Calculations on Mn on Ga's site in wurtzite GaN (space group P63mc) with DFT-HSE06 (remark: this method missed its lab check) yield a highest stable charge of 2 e and a lowest stable charge of -1 e.